Calculated properties

- SnCdPb₄Te₆ in P-3m1, Sb_Pb (site 2 of 2), 1 in 12: PBE lattice constant a 4.587 Å, mean distance from the doped site to its 6 nearest neighbours 3.156 Å, change in volume per atom 0.524 %
- PdPtSi₂ in Pmc2₁, (110) surface, 9.2 Å film: PBEsol density of states within about 0.2 eV of the Fermi level 0.351 states/eV per atom
- Rb2BrI in P4/mmm, (110) surface, 14.2 Å film: HSE06@PBE calculated smallest direct gap 5.025 eV
- ordered Al₀.₄In₀.₂Ga₀.₄P₀.₆As₀.₄ in Cm, (010) surface, 6.0 Å film: PBE calculated smallest direct gap 0.825 eV
- ordered W₀.₂₅Mo₀.₇₅ in R-3m, (0001) surface, 5.4 Å film: PBE work function 4.1 eV
- ordered SnS₁.₅Se₀.₅ in Cm, nanosheet, 2 layers: PBE+D3(BJ) (remark: doubtful) electron affinity 5.1 eV
- ordered CuInS₀.₅Se₁.₅ in C2: PET-MAD-S 1.6 (machine-learned potential) volume 24 Å³/atom
- L12 FeNi3 in Pm-3m, (111) surface, 8.1 Å film: PBE (remark: doubtful: it includes the strain energy of another functional's geometry) surface energy 2.0 J/m2
- W2MoGeSi5 in Cm, neutral Si-on-W antisite (next to 1 Ge and 9 Si), 27-atom cell: PBEsol density of states within about 0.4 eV of the Fermi level 0.263 states/eV per atom
- B4 MgO, (10-10) surface, 14.3 Å film: PBE electron affinity 2.5 eV [experimental value: MgO (Fm-3m): electron affinity 1 eV]
- Sb₂Se₂Te in R3m, nanosheet, 2 layers: MACE-MPA-0+D3(BJ) (machine-learned potential) cleavage energy 0.4 J/m2
- hcp Au, neutral Bᵢ, 36-atom cell: PBE largest shift of a host atom 0.102 Å